When La2TiVO6 (P2_1/c) is calculated with r2SCAN+U, the calculated E_gap is 1.03 eV.
When BiCuO2 (P21/m) (ion: O, by: vacancy, directions: 1) is calculated with a learned potential (on structures that it relaxed and DFT didn't), the O vacancy migration barrier along the lowest-energy path (machine-learning potential) is 0.53 eV.
When NaPtRhO4 (Pnma) is calculated with r2SCAN, the mean atomic volume is 10.7 A^3/atom.
We ran r2SCAN on LiAlGeSiN4 (Pc) and found that its mean atomic volume is 10.2 A^3/atom.
We ran r2SCAN on the (001) surface of Mn5GeB2 (I4/mcm) and found that its work function is 4.60 eV.
We ran r2SCAN on the (11-20) surface of GaTaN2 (R3m) and found that its ionization potential is 4.22 eV.
We ran HSE06 on Ta2V4O9 (P-3c1) and found that its calculated direct band gap is 2.29 eV and its calculated band gap in the presence of spin-orbit coupling is 2.16 eV.
We ran r2SCAN on Ti19Ge4N16 (R-3m) and found that its mass density is 5.67 g/cm³, its energy above the lowest-energy combination of other phases is 23 meV per atom, its cohesive energy E_c is 6.32 eV/atom and its total density of states (TDOS) at E_F is 0.45 per eV per atom.